Simulation summary

Q: What does MACE-MPA-0+D3(BJ) (machine-learned potential) give for InSb3STe5 (space group Pm)?
A: The E_f is -0.20 eV per atom.

Task: estimate the r²SCAN-L result for HfTa5C6 (space group P-3m1).
Answer: density of states within about 0.4 eV of the Fermi energy 0.295 states/eV per atom

Task: estimate the DFT (PBEsol) result for CaZnSe2 (space group R-3m).
Answer: V/N 21.7 A^3/atom

Task: estimate the DFT-LDA result for CsNa2BN2 (space group I4/mmm).
Answer: E_f -0.89 eV per atom